Formula; Case; Functional; Remark; Result
substitutional P at the Al site 2.1 Å below the Al/Ru-terminated RuAl(110) surface; -; BEEF-vdW on rescaled rev-vdW-DF2 geometries; the same calculation in rev-vdW-DF2 missed its lab check on pure metals; "substitution energy of P for Al (P referenced to gas-phase PH3 minus 3/2 H2, Al to solid Al) -0.20 eV; energy of segregation from the corresponding site 4.2 Å deep to this site (negative if favorable) 0.01 eV"
substitutional S atom in the top layer of Mo(100); -; rev-vdW-DF2; "this method missed its lab check on pure metals; run without spin, though it may be magnetic; metastable, as the impurity lies lower away from the site"; "substitution energy ΔE_sub (S reservoir: H2S gas minus H2, Mo reservoir: solid Mo) -2.15 eV; energy of segregation from the corresponding site 4.6 Å deep to this site (negative if favorable) -3.63 eV"
one bromine atom incorporated substitutionally on the titanium sublattice 4.2 Å beneath the C49-TiSi2(021) surface terminated by silicon; axes a < c < b, Br relaxes off the site; rev-vdW-DF2; "this method missed its lab check on pure metals; the real surface would probably be partly covered by its own adatoms"; Br_Ti defect formation energy with chemical potentials fixed by gas-phase HBr minus ½ H2 for Br and the elemental solid for Ti 6.53 eV
Br in place of one Si atom 0.5 Å below the Si-terminated tetragonal MoSi2(112) surface; Br relaxes off the site; r²SCAN+rVV10 on rescaled rev-vdW-DF2 geometries; the same calculation in rev-vdW-DF2 missed its lab check on pure metals; "Br_Si defect formation energy with chemical potentials fixed by gas-phase HBr minus ½ H2 for Br and the elemental solid for Si -0.54 eV; energy of segregation from the corresponding site 4.4 Å deep to this site (negative if favorable) -4.60 eV"
single bromine atom substituted into the ruthenium lattice 2.3 Å beneath the (10-11) face; -; BEEF-vdW on rescaled rev-vdW-DF2 geometries; "the same calculation in rev-vdW-DF2 missed its lab check on pure metals; metastable, as the impurity lies over 1 eV lower away from the site"; "Br_Ru defect formation energy with chemical potentials fixed by gas-phase HBr minus ½ H2 for Br and the elemental solid for Ru 4.54 eV; energy of segregation from the corresponding site 4.4 Å deep to this site (negative if favorable) 0.22 eV"
Ga in place of one Si atom 2.1 Å below the Ru/Si-terminated CsCl-type RuSi(110) surface; -; r²SCAN+rVV10 on rescaled rev-vdW-DF2 geometries; the same calculation in rev-vdW-DF2 missed its lab check on pure metals; "substitution energy of Ga for Si (Ga referenced to gas-phase GaH3 minus 3/2 H2, Si to solid Si) -0.98 eV; energy of segregation from the corresponding site 4.2 Å deep to this site (negative if favorable) 0.19 eV"
substitutional N atom in the top layer of Rh(111); structural relaxation displaces nitrogen from the site; r²SCAN+rVV10 on rescaled rev-vdW-DF2 geometries; "the same calculation in rev-vdW-DF2 missed its lab check on pure metals; the slab may have a lower magnetic state; metastable, as the impurity lies lower away from the site"; "substitution energy of N for Rh (N referenced to gas-phase NH3 minus 3/2 H2, Rh to solid Rh) 2.26 eV; energy of segregation from the corresponding site 4.3 Å deep to this site (negative if favorable) -1.64 eV"
substitutional Hf at the Al site 2.2 Å below the Al/Ir-terminated IrAl(110) surface; -; rev-vdW-DF2; this method missed its lab check on pure metals; "substitution energy of Hf for Al relative to bulk Hf and bulk Al -0.09 eV; energy of segregation from the corresponding site 4.4 Å deep to this site (negative if favorable) -0.33 eV"
substitutional Ta atom in the top layer of Ir(100); -; r²SCAN+rVV10 on rescaled rev-vdW-DF2 geometries; "the same calculation in rev-vdW-DF2 missed its lab check on pure metals; the real surface reconstructs, unlike this one"; "substitution energy of Ta for Ir relative to bulk Ta and bulk Ir -1.75 eV; energy of segregation from the corresponding site 3.8 Å deep to this site (negative if favorable) 0.29 eV"
single Cu-for-Si substitution 5.0 Å under the mixed Ni–Si termination of NiSi(010); b < a < c setting; BEEF-vdW on rescaled rev-vdW-DF2 geometries; the same calculation in rev-vdW-DF2 missed its lab check on pure metals; substitution energy of Cu for Si relative to bulk Cu and bulk Si 1.18 eV
single B-for-Si substitution 3.8 Å under the mixed Co–Si termination of CoSi2(110); -; BEEF-vdW on rescaled rev-vdW-DF2 geometries; the same calculation in rev-vdW-DF2 missed its lab check on pure metals; substitution energy of B for Si (B referenced to gas-phase BH3 minus 3/2 H2, Si to solid Si) 0.42 eV
substitutional P on one Si site 2.7 Å below the Si-terminated IrSi(011) surface; b < a < c setting; BEEF-vdW on rescaled rev-vdW-DF2 geometries; the same calculation in rev-vdW-DF2 missed its lab check on pure metals; "substitution energy of P for Si (P referenced to gas-phase PH3 minus 3/2 H2, Si to solid Si) 0.33 eV; energy of segregation from the corresponding site 4.5 Å deep to this site (negative if favorable) 0.12 eV"
substitutional Ru on one Si site 0.4 Å below the Si-terminated NbSi2(10-12) surface; -; rev-vdW-DF2; this method missed its lab check on pure metals; "substitution energy of Ru for Si relative to bulk Ru and bulk Si 1.61 eV; energy of segregation from the corresponding site 4.1 Å deep to this site (negative if favorable) -0.26 eV"
single Ti-for-Si substitution 3.0 Å under the mixed Co–Si termination of CoSi(100); -; BEEF-vdW on rescaled rev-vdW-DF2 geometries; "the same calculation in rev-vdW-DF2 missed its lab check on pure metals; the clean slab may be magnetic"; substitution energy of Ti for Si relative to bulk Ti and bulk Si 0.17 eV
Sc in place of one Ni atom 4.2 Å below the Al/Ni-terminated NiAl(110) surface; -; r²SCAN+rVV10 on rescaled rev-vdW-DF2 geometries; the same calculation in rev-vdW-DF2 missed its lab check on pure metals; substitution energy ΔE_sub (Sc source: solid Sc, Ni sink: bulk ferromagnetic Ni) 2.15 eV
O in place of one Si atom in the top plane of the Si-terminated tetragonal WSi2(112) surface; O relaxes off the site; RPBE on rescaled rev-vdW-DF2 geometries; the same calculation in rev-vdW-DF2 missed its lab check on pure metals; "substitution energy ΔE_sub (O reservoir: H2O gas minus H2, Si reservoir: solid Si) 0.18 eV; energy of segregation from the corresponding site 4.4 Å deep to this site (negative if favorable) -3.61 eV"
Sn in place of one W atom 3.1 Å below the W(100) surface; -; r²SCAN+rVV10 on rescaled rev-vdW-DF2 geometries; the same calculation in rev-vdW-DF2 missed its lab check on pure metals; "Sn-for-W substitution energy vs. α-Sn(s) and W(s) 1.68 eV; energy of segregation from the corresponding site 4.6 Å deep to this site (negative if favorable) -0.44 eV"
Mo in place of one Rh atom 0.2 Å below the Al/Rh-terminated RhAl(110) surface; -; r²SCAN+rVV10 on rescaled rev-vdW-DF2 geometries; the same calculation in rev-vdW-DF2 missed its lab check on pure metals; "substitution energy of Mo for Rh relative to bulk Mo and bulk Rh 2.92 eV; energy of segregation from the corresponding site 4.3 Å deep to this site (negative if favorable) 0.06 eV"
Hf in place of one Pt atom 4.0 Å below the Si-terminated PtSi(011) surface; axes b < a < c; BEEF-vdW on rescaled rev-vdW-DF2 geometries; the same calculation in rev-vdW-DF2 missed its lab check on pure metals; substitution energy of Hf for Pt relative to bulk Hf and bulk Pt 0.69 eV
W in place of one Al atom in the top plane of the Al-terminated Al3Ti(110) surface; -; rev-vdW-DF2; this method missed its lab check on pure metals; "substitution energy of W for Al relative to bulk W and bulk Al 2.53 eV; energy of segregation from the corresponding site 5.4 Å deep to this site (negative if favorable) 1.01 eV"